We ran rSCAN on an atomically thin sheet of ordered PtTe$_{1.25}$S$_{0.75}$ (remark: doubtful) and found that its E$_{vac}$ − E$_{VBM}$ is 5.06 eV.
When CdPbO$_2$ (010) (P2$_1$/m, monoclinic) (6.0 Å thick) is calculated with PBEsol, the E$_{vac}$ − E$_{VBM}$ is 5.01 eV.